Computed values

According to r2SCAN ΔSCF on r2SCAN+rVV10 geometries, an O atom (bonded to Ru, and to La of the surface; one of 3 alike) of intact adsorbed RuO4 on La2O3(0001) (hexagonal phase, clean surface) (coverage 0.83 × 10¹⁴ cm⁻²) (remark: its lab check passed, but had no case like this; the substrate's O line converged slowly) has an O 1s BE shift from the substrate line (initial-state part only) of 3.17 eV. At the r2SCAN ΔSCF on r2SCAN+rVV10 geometries level, a surface O atom (bonded to Si, and to Sb of the adsorbate; 0.4 Å below the adsorbate-free surface's top heavy atom) beside the adsorbed product of the step O-SbI2* + H2O → O-SbI(OH)* + HI (earlier: SbI3 binds at O-H and loses I as HI) on hydroxylated α-cristobalite SiO2(101) (single silanols, 4.9 OH/nm²) (coverage 0.61 × 10¹⁴ cm⁻²) (remark: its lab check passed, but had no case like this; the product may have lower forms) shows an O 1s BE shift from the substrate line (initial-state part only) of 0.11 eV.